First-principles data

Q: What does r²SCAN give for CoPd3S (R-3c)?
A: The maximum atomic magnetic moment μ_max is 1.85 μ_B, the volume magnetization μ0M is 0.00 T, the magnitude of the spin polarisation P at the Fermi energy is 0.00 % and the ferromagnetic stabilization energy relative to the lowest competing magnetic order is -6 meV per magnetic atom.

Task: estimate the r²SCAN result for NbFe6Ga3Al2 (P2/m).
Answer: maximum atomic magnetic moment μ_max 2.54 μ_B, volume magnetization μ0M 0.00 T and magnitude of the spin polarisation P at the Fermi energy 0.00 %

Q: What does r²SCAN give for ScCoGe (Pnma)?
A: The maximum atomic magnetic moment μ_max is 0.98 μ_B, the volume magnetization μ0M is 0.00 T, the magnitude of the spin polarisation P at the Fermi energy is 0.00 % and the ferromagnetic stabilization energy relative to the lowest competing magnetic order is -37.7 meV per magnetic atom.

Task: estimate the r²SCAN result for Co3RhSi2 (P21/m).
Answer: maximum atomic magnetic moment μ_max 1.51 μ_B, volume magnetization μ0M 0.55 T, magnitude of the spin polarisation P at the Fermi energy 57 % and ferromagnetic stabilization energy relative to the lowest competing magnetic order 10 meV per magnetic atom

Task: estimate the r²SCAN result for FeOs (P4/nmm).
Answer: maximum atomic magnetic moment μ_max 2.93 μ_B, volume magnetization μ0M 1.43 T, magnitude of the spin polarisation P at the Fermi energy 14 % and ferromagnetic stabilization energy relative to the lowest competing magnetic order 20 meV per magnetic atom

Q: What does r²SCAN+U give for Ba11Fe6O8(AsO4)8 (C2/m)?
A: The maximum atomic magnetic moment μ_max is 3.64 μ_B, the volume magnetization μ0M is 0.00 T and the ferromagnetic stabilization energy relative to the lowest competing magnetic order is -246.1 meV per magnetic atom.

Q: What does r²SCAN give for SrRu2O4 (I41)?
A: The maximum atomic magnetic moment μ_max is 1.07 μ_B, the volume magnetization μ0M is 0.00 T and the ferromagnetic stabilization energy relative to the lowest competing magnetic order is -85 meV per magnetic atom.

Q: What does r²SCAN+rVV10 give for TaFe2As3 (Pmn21)?
A: The maximum atomic magnetic moment μ_max is 2.12 μ_B, the volume magnetization μ0M is 0.00 T, the magnitude of the spin polarisation P at the Fermi energy is 4 % and the ferromagnetic stabilization energy relative to the lowest competing magnetic order is -122 meV per magnetic atom.

Task: estimate the r²SCAN result for Mn2FeNiB4 (Pmma) (remark: the magnetic order is undecided).
Answer: maximum atomic magnetic moment μ_max 2.51 μ_B, volume magnetization μ0M 1.19 T, magnitude of the spin polarisation P at the Fermi energy 22 % and ferromagnetic stabilization energy relative to the lowest competing magnetic order 2 meV per magnetic atom

Q: What does r²SCAN give for La2MnIrN4 (P21/m)?
A: The maximum atomic magnetic moment μ_max is 2.25 μ_B, the volume magnetization μ0M is 0.00 T, the magnitude of the spin polarisation P at the Fermi energy is 0.00 % and the ferromagnetic stabilization energy relative to the lowest competing magnetic order is -7 meV per magnetic atom.

Task: estimate the r²SCAN result for NaCaCrVO4 (P2/m).
Answer: maximum atomic magnetic moment μ_max 2.42 μ_B, volume magnetization μ0M 0.00 T and ferromagnetic stabilization energy relative to the lowest competing magnetic order -112 meV per magnetic atom

Q: What does r²SCAN+U give for MnSi2B2O8 (P-1) (remark: the magnetic order is undecided)?
A: The maximum atomic magnetic moment μ_max is 4.24 μ_B, the volume magnetization μ0M is 0.45 T and the ferromagnetic stabilization energy relative to the lowest competing magnetic order is 0.0 meV per magnetic atom.

In experiments on MnTe (NiAs type, P63/mmc), the ordered moment is 5 μB (for Mn).
Q: What does r²SCAN+rVV10 give for zinc blende MnTe?
A: The maximum atomic magnetic moment μ_max is 4.34 μ_B, the volume magnetization μ0M is 0.00 T and the ferromagnetic stabilization energy relative to the lowest competing magnetic order is -110 meV per magnetic atom.

Task: estimate the r²SCAN+rVV10 result for SnIr2O6 (Pnnm).
Answer: maximum atomic magnetic moment μ_max 0.29 μ_B, volume magnetization μ0M 0.00 T, magnitude of the spin polarisation P at the Fermi energy 0.00 % and ferromagnetic stabilization energy relative to the lowest competing magnetic order -5 meV per magnetic atom

Q: What does r²SCAN+U give for Sr2FeTaO6 (P21/c)?
A: The maximum atomic magnetic moment μ_max is 4.03 μ_B, the volume magnetization μ0M is 0.00 T and the ferromagnetic stabilization energy relative to the lowest competing magnetic order is -23 meV per magnetic atom.

Task: estimate the r²SCAN result for Sc3ZrN (P21/m) (remark: the magnetic order is undecided).
Answer: maximum atomic magnetic moment μ_max 0.24 μ_B, volume magnetization μ0M 0.00 T, magnitude of the spin polarisation P at the Fermi energy 0.00 % and ferromagnetic stabilization energy relative to the lowest competing magnetic order -3 meV per magnetic atom